Calculated properties

* MnNbAl (space group P63/mmc): SevenNet-l3i5 (machine-learned potential) volume per atom 15.2 Å³ per atom
* Ca$_2$SnGeS$_4$ (space group P2/m): DFT (r2SCAN) lowest ω$_{opt}$(Γ) (< 0 if imaginary) -83.29 cm⁻¹
* Mg$_3$HgS$_4$ (space group P$\bar{4}$3m): DFT (LDA) (remark: without LO-TO splitting) ω$_{max}$(Γ) 362 cm⁻¹
* In$_2$MnHgF$_6$ (space group Fm$\bar{3}$m): MACE-MPA-0 (machine-learned potential) volume per atom 17.9 Å³ per atom
* TbOF (space group P4/nmm): DFT (LDA) total magnetic moment per atom 2.00 Bohr magnetons per atom
* MgPbHg$_2$S$_4$ (space group Cm): HISS electron effective mass 0.21 m_e
* Sc2Zr2Si3GeAs4 (space group Fmm2): DFT-PBEsol N(E) within ~0.4 eV of E$_F$ 0.517 states/eV per atom, polycrystalline shear modulus in the Voigt-Reuss-Hill approximation 48.64 GPa, modulus of elasticity (Hill average) 127.0 GPa, highest zone-center phonon frequency of the computed cell 315.5 cm⁻¹, ν$_{VRH}$ 0.305, isotropic aggregate V$_P$ 5.547 km/s
* MoPd (space group Pmma): rev-vdW-DF2 volume per atom 15.2 Å³ per atom